crystal  symmetry  case  functional  remark  energy of formation [eV]
Sn₂BiSbSe₅  No. 8  Sn_Bi⁰ defect, 36-atom cell, μi = μi(pure element)  optB88-vdW  doubtful: it includes the strain energy of another functional's geometry  -0.12
Au₄Al  No. 87  Al_Au⁰ defect, supercell of 25 atoms, under gold-rich conditions  DFT (PBEsol)  -  0.61
In₂Al₂N₃P  No. 6  Pᵢ⁰ defect, 32-atom cell, μi = μi(pure element)  DFT (PBEsol)  -  2.03
SnGeSi6  Amm2  neutral Ge-on-Si antisite (next to 2 Ge and 2 Si), 64-atom cell, from the pure elements  mBEEF  doubtful: it includes the strain energy of another functional's geometry  -0.07
Y₈NSe₃S₃  No. 166  Nᵢ⁰ defect, 30-atom cell, μi = μi(pure element)  HSE06 hybrid DFT  doubtful: it includes the strain energy of another functional's geometry  -1.08
Hf₂Rh₆C  No. 225  V_C⁰ defect, 36-atom cell, μi = μi(pure element)  r2SCAN meta-GGA  -  0.49
CsKCdSn  No. 38  K_Cs⁰ defect, 32-atom cell, μi = μi(pure element)  r²SCAN+D3(BJ)+SOC  -  -0.02
MgZrPd  P31m  neutral Mg-on-Pd antisite (6-fold site), 27-atom cell, from the pure elements  HSE06 hybrid DFT  doubtful: it includes the strain energy of another functional's geometry  2.68
Co2PtNi2Al3  Cmmm  neutral Co vacancy, 32-atom cell, from the pure elements  r2SCAN meta-GGA  -  -0.99
Ba₄SrIn₆  No. 187  Nᵢ⁰ defect, 33-atom cell, μi = μi(pure element)  HSE06 hybrid DFT  doubtful: it includes the strain energy of another functional's geometry  -0.25
ordered MoVS₂.₅Se₁.₅  No. 6  Se_Mo⁰ defect (next to 6 S), 24-atom cell, μi = μi(pure element)  HSE06+D3(BJ)  doubtful: it includes the strain energy of another functional's geometry  4.89
Ca₂Pt₄AgGa₃  No. 115  V_Ga⁰ defect (8-fold site), 30-atom cell, μi = μi(pure element)  r²SCAN+SOC  -  1.58
TiCo₂Al₂  No. 139  V_Al⁰ defect, 25-atom cell, μi = μi(pure element)  DFT (PBEsol)  -  2.89
ordered IrGa₀.₂Al₀.₈  No. 123  V_Ir⁰ defect (site 2 of 3), 40-atom cell, μi = μi(pure element)  r2SCAN meta-GGA  -  1.43
ScCo₂NiC  No. 123  Sc_Ni⁰ defect, 30-atom cell, μi = μi(pure element)  r2SCAN meta-GGA  doubtful: it includes the strain energy of another functional's geometry  0.37
Ca₄Au₃Sb  No. 139  V_Ca⁰ defect, 32-atom cell, μi = μi(pure element)  HSE06 hybrid DFT  doubtful: it includes the strain energy of another functional's geometry  1.88